compound  functional  remark  adsorption energy from the free atom (negative if bound) [eV]
single ruthenium adatom on Ta(110) whose surface layer is a quarter In  PBEsol  the same calculation in r2SCAN+rVV10 missed its lab check on metal adatoms; the added element's arrangement is assumed  -7.333